Formula & Symmetry & System & Method & Result \\
\hline
Re3Co5 & Pmm2 & -2.4% biaxial strain in the (010) plane & DFT (PBEsol) & longest Re bond length in the first coordination shell 2.694 angstrom; strain along the (010) plane normal 1.750 % \\
La3ReO8 & Cmcm, No. 63 & - & DFT (PBEsol) & longest Re bond length in the first coordination shell 1.951 angstrom \\